Calculated properties

With GGA-PBEsol, we obtain for CdHgZn2S4 (Cm) (remark: doubtful) a static dielectric constant κ of 11.3. With PET-OMat-S (machine-learned potential), we obtain for CuIn<sub>4</sub>Pd (I422) an average volume per atom of 20.6 Å3/atom. With WC, we obtain for substitutional P on the C site (next to 3 Ta and 3 Ti) in C<sub>3</sub>NbTaTi (P3m1) (16.7% P) a near-Fermi-level density of states (DOS, window half-width ≈ 0.4 eV) of 0.375 states/eV per atom. Calculations on CN<sub>2</sub>NbTa<sub>2</sub> (Amm2) with PET-MAD-S 1.6 (machine-learned potential) (remark: without LO-TO splitting) yield a top zone-centre optical mode of 737 cm^-1.